DFT results

CaSr4Ba(1 0 1) surface [No. 123], 13.3 Å thin film by DFT (LDA) -> work function 2.64 eV
BaPd2Au [R-3m], (11-20) surface, 11.6 Å film by DFT (LDA) -> work function 3.80 eV
GaInZn2Sr(1 0 0) surface [No. 107], 4.4 Å thin film by DFT (LDA) -> work function 3.24 eV
MoNbSe2Te2 [No. 8], two-dimensional (2D) nanosheet, 1 layer thick by LDA+SOC (remark: doubtful) -> work function 5.21 eV
Ni2PtSi4(11-20) surface [No. 166], 3.7 Å thin film by SCAN+rVV10 -> work function 5.19 eV
InCuPtMg(1 1 0) surface [No. 216], 4.5 Å thin film by r²SCAN+SOC -> work function 3.80 eV
Al3Fe4, film with its surfaces parallel to the (001) planes, ~10 Å slab cut parallel to {100} of the cubic parent structure, with Ga occupying the outermost Al sites by HISS (remark: doubtful) -> work function 3.85 eV
Hf4Se, (100) film, about 8 Å thick, with Sn for the outermost Hf by DFT (LDA) -> work function 4.65 eV